Calculations on Sr<sub>2</sub>V<sub>2</sub>O<sub>7</sub> (Cmc2<sub>1</sub>) with DFT (r2SCAN) yield an a-axis hole effective mass of 0.97 m₀ and a m<sub>h</sub>* along c of 25 m₀.
Calculations on Rb<sub>2</sub>Au<sub>2</sub>ZrTe<sub>4</sub> (C222) with r2SCAN with spin–orbit coupling yield a VB spin splitting of 11 meV, an α (VB spin splitting) of 0.30 eV Å, a spin splitting Δ<sub>CB</sub> of 11 meV and a SOC-induced spin-splitting parameter α (conduction band) of 0.27 eV Å.
With r2SCAN+rVV10, we obtain for C<sub>2</sub>H<sub>6</sub>TeSBr<sub>4</sub> (P-1) a hole effective mass along a direction 4° from [1−10] of 1.1 m₀, a hole effective mass at 13° from the normal to the ab plane of 2.2 m₀ and a hole effective mass along a direction 16° from [110] of 8.2 m₀.
Calculations on PdI2Br (Pmmn, no. 59) with r2SCAN+rVV10 yield a 400–700 nm absorption cross section per volume of a sphere in water in the small-particle limit of 43 μm²/μm³ and a 700–1350 nm absorption cross section per volume of a sphere in water in the small-particle limit of 7.6 μm²/μm³.
With r2SCAN+rVV10, we obtain for CsEuCl3 (Pm-3m) a 11 component of the elastic stiffness tensor in Voigt notation of 64.4 GPa, a 12 component of the elastic stiffness tensor in Voigt notation of 6.3 GPa and a 44 component of the elastic stiffness tensor in Voigt notation of 7.1 GPa.
Calculations on Ba<sub>3</sub>Ag<sub>4</sub>Al<sub>2</sub> (C2/m) with DFT (r2SCAN) yield an energy width ΔE of the hyperbolic window of 0.00 eV and an average imaginary part of the interband relative permittivity (800–2500 nm) of 36.
Calculations on Rb<sub>2</sub>TlNiF<sub>6</sub> (R-3) with hybrid DFT (HSE06) yield a maximum absolute site-projected moment within Ni spheres of 1.72 Bohr magnetons.
Calculations on GdYO<sub>2</sub>(OH)<sub>2</sub> (Pm) with DFT (r2SCAN) yield an atomic volume of 11.3 Å³ per atom.
With r2SCAN+U, we obtain for Sr<sub>4</sub>CuRh<sub>2</sub>O<sub>9</sub> (C2) a density of electronic states at ε<sub>F</sub> of 0.27 per eV per atom.
Calculations on RbTl2UI6 (R3) with r2SCAN+U yield a U–I nearest-neighbor distance of 3.15 Å, a Tl–I nearest-neighbor distance of 3.47 Å and a Rb–I nearest-neighbor distance of 3.61 Å.
Calculations on V2MoCr (F-43m) with DFT (r2SCAN) yield an interband imaginary permittivity ε″ at 3 eV of 25 and an interband imaginary permittivity ε″ at 5 eV of 14.
With DFT (r2SCAN), we obtain for Th5Sn4 (P63/mcm) a bulk resistivity times mean free path along the axis where the product is largest of 46.3 ×10⁻¹⁶ Ω m².
With DFT (r2SCAN), we obtain for Y2CrPt3Ge4 (P-4m2) an Y-site V<sub>zz</sub> of 3.84 ×10²¹ V/m², an asymmetry parameter η of the Y EFG tensor of 0.27, a Cr-site V<sub>zz</sub> of -1.83 ×10²¹ V/m², an asymmetry parameter η of the Cr EFG tensor of 0.00, a magnitude of the Cr quadrupole coupling constant of 6.64 MHz and a highest zero-field quadrupole resonance frequency of the Cr nuclei of 3.32 MHz.
Calculations on Cs<sub>2</sub>MgVCl<sub>6</sub> (P-3m1) with r2SCAN+U+rVV10 yield a 5p-projected electron count per Cs site in the occupied bands of 6.0, a band center ε_5p − E<sub>VBM</sub> of occupied Cs states of -7.94 eV, a 3d-projected electron count per V site in the occupied bands of 3.7, a band center ε_3d − E<sub>VBM</sub> of occupied V states of -0.94 eV, a 3p-projected electron count per Cl site in the occupied bands of 5.7 and a band center ε_3p − E<sub>VBM</sub> of occupied Cl states of -3.44 eV.
Calculations on Hf<sub>2</sub>CuAl<sub>3</sub> (R-3m) with DFT (r2SCAN) yield a 5d-projected electron count per Hf site in the occupied bands of 3.2, a centroid of the occupied Hf 5d PDOS (E<sub>F</sub> = 0) of -1.77 eV, a 3d-projected electron count per Cu site in the occupied bands of 9.7, a centroid of the occupied Cu 3d PDOS (E<sub>F</sub> = 0) of -3.58 eV, a 3p-projected electron count per Al site in the occupied bands of 2.4 and a centroid of the occupied Al 3p PDOS (E<sub>F</sub> = 0) of -3.46 eV.
With DFT (r2SCAN), we obtain for Ba<sub>3</sub>AgSi<sub>2</sub>O<sub>8</sub> (C2/m) an electron effective mass of 4.90 m₀.